Calculations on Sn₅Zn₂O₇ (C2/m, No. 12) with WC (remark: doubtful: it includes the strain energy of another functional's geometry) yield a formation energy of -1.25 eV per atom.
With PET-MAD-S 1.6+D3(BJ) (machine-learned potential), we obtain for SiMoN2F4 (Amm2) a shear modulus (Hill average) of 11.19 GPa, a Young's modulus (Hill average) of 29.21 GPa and a Poisson's ratio (Hill average) of 0.304.
With PBE, we obtain for MgCoO₂ (Pmn2₁, No. 31) (remark: not the ground state; doubtful) a hole mass (harmonic mean over directions) of 3.159 m_e.
Calculations on InAlO3 (R32) (+1.6% biaxial strain in the (11-20) plane, other dimensions held) with PBEsol yield an energy relative to the unstrained cell of 6.881 meV/atom and a mean in-plane stress, positive in tension of 6.646 GPa.